Calculated properties

SrMg2RuGa (No. 123) by DFT (r2SCAN) → electric field gradient V_zz at Sr -0.56 ×10²¹ V/m², asymmetry parameter of the electric field gradient at Sr 0.00, absolute value of the nuclear quadrupole coupling constant of strontium 4.12 MHz, frequency of the uppermost Sr NQR line 0.686 MHz, electric field gradient V_zz at Mg -3.39 ×10²¹ V/m², asymmetry parameter of the electric field gradient at Mg 0.22
Sc2TiTe4 (No. 12) by r2SCAN+rVV10 → electric field gradient V_zz at Sc -1.40 ×10²¹ V/m², asymmetry parameter of the electric field gradient at Sc 0.07, absolute value of the nuclear quadrupole coupling constant of scandium 7.46 MHz, frequency of the uppermost Sc NQR line 1.60 MHz, electric field gradient V_zz at Ti -4.29 ×10²¹ V/m², asymmetry parameter of the electric field gradient at Ti 0.15
C6H10BF4N3O2 (P21) by r2SCAN+rVV10 → electric field gradient V_zz at B 0.133 ×10²¹ V/m², asymmetry parameter of the electric field gradient at B 0.99, absolute value of the nuclear quadrupole coupling constant of boron 0.130 MHz, frequency of the uppermost B NQR line 0.075 MHz
La5AsS4 (I4/mmm) by r2SCAN+rVV10 → electric field gradient V_zz at As 1.71 ×10²¹ V/m², asymmetry parameter of the electric field gradient at As 0.00, absolute value of the nuclear quadrupole coupling constant of arsenic 12.9 MHz, frequency of the uppermost As NQR line 6.44 MHz
Cs3Pb4F12 (Im-3m) by DFT (r2SCAN) → electric field gradient V_zz at F 7.67 ×10²¹ V/m², asymmetry parameter of the electric field gradient at F 0.05
Ti2TaB (Cmcm) by DFT (r2SCAN) → electric field gradient V_zz at Ti -1.27 ×10²¹ V/m², asymmetry parameter of the electric field gradient at Ti 0.16, absolute value of the nuclear quadrupole coupling constant of titanium 7.56 MHz, frequency of the uppermost Ti NQR line 1.62 MHz, electric field gradient V_zz at Ta 24.0 ×10²¹ V/m², asymmetry parameter of the electric field gradient at Ta 0.97
Y2HfN3 (No. 71) by DFT (r2SCAN) → electric field gradient V_zz at Y -2.67 ×10²¹ V/m², asymmetry parameter of the electric field gradient at Y 0.85, electric field gradient V_zz at Hf 17.8 ×10²¹ V/m², asymmetry parameter of the electric field gradient at Hf 0.25, absolute value of the nuclear quadrupole coupling constant of hafnium 1452 MHz, frequency of the uppermost Hf NQR line 309 MHz
CuS2 (No. 205) by r2SCAN+rVV10 → electric field gradient V_zz at Cu 0.35 ×10²¹ V/m², asymmetry parameter of the electric field gradient at Cu 0.00, absolute value of the nuclear quadrupole coupling constant of copper 1.89 MHz, frequency of the uppermost Cu NQR line 0.943 MHz, electric field gradient V_zz at S 17.7 ×10²¹ V/m², asymmetry parameter of the electric field gradient at S 0.00
Ti5SiSb3 (No. 193) by DFT (r2SCAN) → electric field gradient V_zz at Si 3.67 ×10²¹ V/m², asymmetry parameter of the electric field gradient at Si 0.00, electric field gradient V_zz at Sb -10.3 ×10²¹ V/m², asymmetry parameter of the electric field gradient at Sb 0.66, absolute value of the nuclear quadrupole coupling constant of antimony 135 MHz, frequency of the uppermost Sb NQR line 37.8 MHz
Ba2Ti2O5 (No. 74) by r2SCAN+U → electric field gradient V_zz at Ba 5.26 ×10²¹ V/m², asymmetry parameter of the electric field gradient at Ba 0.14, absolute value of the nuclear quadrupole coupling constant of barium 30.0 MHz, frequency of the uppermost Ba NQR line 15.1 MHz
Rb6BrF5 (No. 12) by r2SCAN+rVV10 → electric field gradient V_zz at Br -0.65 ×10²¹ V/m², asymmetry parameter of the electric field gradient at Br 0.39, absolute value of the nuclear quadrupole coupling constant of bromine 4.85 MHz, frequency of the uppermost Br NQR line 2.48 MHz
Ac2CoMnO6 (No. 225) by r2SCAN+U → electric field gradient V_zz at Co 10.6 ×10²¹ V/m², asymmetry parameter of the electric field gradient at Co 0.00, absolute value of the nuclear quadrupole coupling constant of cobalt 108 MHz, frequency of the uppermost Co NQR line 23.2 MHz, electric field gradient V_zz at Mn -0.008 ×10²¹ V/m², asymmetry parameter of the electric field gradient at Mn 0.00
TlCu2Br2Cl (No. 63) by r2SCAN+rVV10 → electric field gradient V_zz at Br 18.2 ×10²¹ V/m², asymmetry parameter of the electric field gradient at Br 0.81, absolute value of the nuclear quadrupole coupling constant of bromine 136 MHz, frequency of the uppermost Br NQR line 74.8 MHz, electric field gradient V_zz at Cl 3.50 ×10²¹ V/m², asymmetry parameter of the electric field gradient at Cl 0.12
ZrNiCuAl (No. 186) by DFT (r2SCAN) → electric field gradient V_zz at Zr -5.84 ×10²¹ V/m², asymmetry parameter of the electric field gradient at Zr 0.00, absolute value of the nuclear quadrupole coupling constant of zirconium 24.9 MHz, frequency of the uppermost Zr NQR line 7.46 MHz, electric field gradient V_zz at Ni 0.72 ×10²¹ V/m², asymmetry parameter of the electric field gradient at Ni 0.00
Hf2TaVGe2 (Immm) by DFT (r2SCAN) → electric field gradient V_zz at Ge 2.05 ×10²¹ V/m², asymmetry parameter of the electric field gradient at Ge 0.02, absolute value of the nuclear quadrupole coupling constant of germanium 9.72 MHz, frequency of the uppermost Ge NQR line 1.62 MHz
TaIrGa (No. 189) by DFT (r2SCAN) → electric field gradient V_zz at Ta 16.7 ×10²¹ V/m², asymmetry parameter of the electric field gradient at Ta 0.93, absolute value of the nuclear quadrupole coupling constant of tantalum 1282 MHz, frequency of the uppermost Ta NQR line 249 MHz, electric field gradient V_zz at Ga 6.06 ×10²¹ V/m², asymmetry parameter of the electric field gradient at Ga 0.30
Cs2Tl2Te2Se (C2/m) by r2SCAN+rVV10 → electric field gradient V_zz at Te -19.1 ×10²¹ V/m², asymmetry parameter of the electric field gradient at Te 0.09, electric field gradient V_zz at Se 49.4 ×10²¹ V/m², asymmetry parameter of the electric field gradient at Se 0.03
LiAg3TiSe4 (No. 215) by r2SCAN+rVV10 → electric field gradient V_zz at Li 0.00 ×10²¹ V/m², electric field gradient V_zz at Ag -3.43 ×10²¹ V/m², asymmetry parameter of the electric field gradient at Ag 0.00, electric field gradient V_zz at Ti 0.00 ×10²¹ V/m², electric field gradient V_zz at Se -3.32 ×10²¹ V/m², asymmetry parameter of the electric field gradient at Se 0.00
Cs4Au2HBr (No. 10) by r2SCAN+rVV10 → electric field gradient V_zz at H -0.007 ×10²¹ V/m², asymmetry parameter of the electric field gradient at H 0.18, absolute value of the nuclear quadrupole coupling constant of hydrogen 0.0005 MHz, frequency of the uppermost H NQR line 0.0004 MHz, electric field gradient V_zz at Br 0.70 ×10²¹ V/m², asymmetry parameter of the electric field gradient at Br 0.72
La2YP2 (P4/mbm) by r2SCAN+rVV10 → electric field gradient V_zz at P -0.36 ×10²¹ V/m², asymmetry parameter of the electric field gradient at P 0.05
Ba3Pb2(BO3)3Br (No. 20) by DFT (r2SCAN) → electric field gradient V_zz at Pb -22.5 ×10²¹ V/m², asymmetry parameter of the electric field gradient at Pb 0.51, electric field gradient V_zz at Br 3.06 ×10²¹ V/m², asymmetry parameter of the electric field gradient at Br 0.75, absolute value of the nuclear quadrupole coupling constant of bromine 22.9 MHz, frequency of the uppermost Br NQR line 12.5 MHz
Na3BaSr2Sb2As (Amm2) by r2SCAN+rVV10 → electric field gradient V_zz at Ba 8.57 ×10²¹ V/m², asymmetry parameter of the electric field gradient at Ba 0.21, absolute value of the nuclear quadrupole coupling constant of barium 48.9 MHz, frequency of the uppermost Ba NQR line 24.6 MHz, electric field gradient V_zz at Sr 3.96 ×10²¹ V/m², asymmetry parameter of the electric field gradient at Sr 0.11
RbTlGeSe2S (No. 12) by r2SCAN+rVV10 → electric field gradient V_zz at Rb 3.21 ×10²¹ V/m², asymmetry parameter of the electric field gradient at Rb 0.01, absolute value of the nuclear quadrupole coupling constant of rubidium 10.4 MHz, frequency of the uppermost Rb NQR line 5.18 MHz, electric field gradient V_zz at Tl -9.75 ×10²¹ V/m², asymmetry parameter of the electric field gradient at Tl 0.19
NbSi (No. 63) by DFT (r2SCAN) → electric field gradient V_zz at Nb -3.67 ×10²¹ V/m², asymmetry parameter of the electric field gradient at Nb 0.71, absolute value of the nuclear quadrupole coupling constant of niobium 28.4 MHz, frequency of the uppermost Nb NQR line 4.53 MHz, electric field gradient V_zz at Si -0.77 ×10²¹ V/m², asymmetry parameter of the electric field gradient at Si 0.38